DFT results

Task: estimate the SOGGA result for orthorhombic TiAlCu6 (Pmm2, #25) (remark: doubtful: it includes the strain energy of another functional's geometry).
Answer: energy of mixing from TiCu3 and AlCu3 in the Pmmn structure 27.58 meV/atom